crystal  space group  case  theory  remark  result  expt.
Zn2HgSe2Te  Cm  +0.75% shear strain between [100] and [010]  Stillinger-Weber (force field)  -  lowest q = 0 optical phonon frequency ν_opt (minus sign if imaginary) 45.56 cm^-1  -
LaPdAs  F4̄3m  -  PBEsol  -  lowest q = 0 optical phonon frequency ν_opt (minus sign if imaginary) 112.0 cm^-1; optical birefringence (extraordinary minus ordinary) 0.000  -
CdPb₂Zn₂Se₅  R3m  lattice fixed to that of CdHg₂Zn₂Se₅  r2SCAN  -  lowest q = 0 optical phonon frequency ν_opt (minus sign if imaginary) -39.95 cm^-1  -
indium selenoiodide (InSeI)  C2/m  -  HSE06+D3  -  lowest q = 0 optical phonon frequency ν_opt (minus sign if imaginary) 24.14 cm^-1  -
SnBi2Se2Te2  R3m  -0.8% biaxial strain in the (0001) plane  rVV10  -  lowest q = 0 optical phonon frequency ν_opt (minus sign if imaginary) 30.36 cm^-1  -
CrFeCoPb  F-43m  on the lattice of CrFeCoGe  PBEsol  -  lowest q = 0 optical phonon frequency ν_opt (minus sign if imaginary) 255.9 cm^-1  -
Mn₂CoGa  P4mm  -  PBEsol  doubtful  lowest q = 0 optical phonon frequency ν_opt (minus sign if imaginary) 187.0 cm^-1  -
SrAgSCl  P4/nmm  under uniaxial strain of +1.2% in the [001] direction  r²SCAN+D3(BJ)-ATM  -  lowest q = 0 optical phonon frequency ν_opt (minus sign if imaginary) 43.42 cm^-1; average electronic part of the relative permittivity 5.090; direction-averaged n(0) 2.256  -
cadmium selenide (CdSe)  Pmmn  -  r2SCAN  -  lowest q = 0 optical phonon frequency ν_opt (minus sign if imaginary) 25.13 cm^-1; mean phonon thermal conductivity κ_ph at a temperature of 300 K 1.559 W/(m K); isotropic average of the lattice thermal conductivity tensor at 300 K in the absence of isotopic disorder 1.570 W/(m K)  CdSe (wurtzite, P63mc): thermal conductivity 0.09 W/(cm K) (300 K)
Ca₄Ag₃AuSb₄  Imm2  -  PBEsol  -  lowest q = 0 optical phonon frequency ν_opt (minus sign if imaginary) -57.36 cm^-1  -
BaAg₂Ga  R3̄m  -  SevenNet-l3i5 (machine-learned potential)  -  lowest q = 0 optical phonon frequency ν_opt (minus sign if imaginary) 58.81 cm^-1  -
chromium diarsenide (CrAs₂)  C2/m  +4.5% strain along [001], no Poisson relaxation  PBEsol  -  lowest q = 0 optical phonon frequency ν_opt (minus sign if imaginary) 122.4 cm^-1  -
AgTaCl₆  R3̄  (0001) in-plane biaxial strain of +0.75%  BEEF-vdW  -  lowest q = 0 optical phonon frequency ν_opt (minus sign if imaginary) 27.24 cm^-1  -
rock-salt ZrC  Fm-3m  +3% biaxial strain in the (110) plane  PET-OMAD-S (machine-learned potential)  -  lowest q = 0 optical phonon frequency ν_opt (minus sign if imaginary) 329.4 cm^-1  -
BaSr₂Cd₂O₅  C2/m  -  MACE-MPA-0+D3(BJ) (machine-learned potential)  -  lowest q = 0 optical phonon frequency ν_opt (minus sign if imaginary) 43.21 cm^-1  -
VCoGe  P6₃/mmc  (0001)-plane biaxial strain: -2.4%, cell clamped out of plane  HSE06  -  lowest q = 0 optical phonon frequency ν_opt (minus sign if imaginary) 31.05 cm^-1  -
MgNb₂Ni₃  P4/mmm  (001) in-plane biaxial strain of +0.8%  r2SCAN  -  lowest q = 0 optical phonon frequency ν_opt (minus sign if imaginary) 96.65 cm^-1  -
RbTlIn₂Cl₄  P2/m  -  PET-OMAD-S (machine-learned potential)  -  lowest q = 0 optical phonon frequency ν_opt (minus sign if imaginary) -45.24 cm^-1  -
V₃Mo₅  P4/mmm  external pressure of 16 GPa  PBEsol  -  lowest q = 0 optical phonon frequency ν_opt (minus sign if imaginary) 76.58 cm^-1  -
akimotoite (MgSiO3)  R-3  -  PBEsol  -  lowest q = 0 optical phonon frequency ν_opt (minus sign if imaginary) 282.5 cm^-1; mean phonon thermal conductivity κ_ph at a temperature of 300 K 23.76 W/(m K); basal-plane (⊥ c) lattice thermal conductivity at T = 300 K 26.21 W/(m K); c-axis κ_lat at 300 K 18.86 W/(m K); isotropic average of the lattice thermal conductivity tensor at 300 K in the absence of isotopic disorder 24.21 W/(m K)  MgSiO3 (enstatite, Pbca): thermal conductivity 4.5 W/(m K) (298 K, average of literature measurements, mostly 20-35 C), thermal conductivity 4.34 W/(m K) (293 K)
KI2  R-3m  -  r2SCAN  -  lowest q = 0 optical phonon frequency ν_opt (minus sign if imaginary) 20.57 cm^-1; average electronic part of the relative permittivity 3.871; direction-averaged n(0) 1.968  -
IrGaGe  F4̄3m  -  PBEsol  -  lowest q = 0 optical phonon frequency ν_opt (minus sign if imaginary) 163.1 cm^-1  -
CaLaSi2  Cmcm  -  PBEsol  -  lowest q = 0 optical phonon frequency ν_opt (minus sign if imaginary) 106.0 cm^-1; electron-phonon coupling constant λ 0.321; mean free path of electrons at 300 K 5.857 nm  -
InGa₅Al₂P₈  R3m  -  PBEsol  -  lowest q = 0 optical phonon frequency ν_opt (minus sign if imaginary) 36.04 cm^-1  -